DFT results

## N substituting for one Rh atom at a depth of 4.3 Å in Rh(111), N relaxes off the site
rev-vdW-DF2 results
remark: this method missed its lab check on pure metals
substitution energy of N for Rh (N referenced to gas-phase NH$_3$ minus 3/2 H$_2$, Rh to solid Rh): 3.71 eV

## N$_2$H$_4$ on W(110) with one threefold-hollow O per two surface W atoms in a (2×1) arrangement, coverage 0.88 per nm², intact
r2SCAN+rVV10 results
closest bonding distance of adsorbate N to surface W: 2.29 angstrom
largest N-N bond length change upon adsorption: 0.029 angstrom
largest change in N-H bond length on adsorption: 0.011 angstrom